Simulation summary

Q: What does r²SCAN give for triclinic NbTi$_3$Sb (space group P-1)?
A: The bulk resistivity times mean free path along the axis where the product is largest is 39.3 ×10⁻¹⁶ Ω m².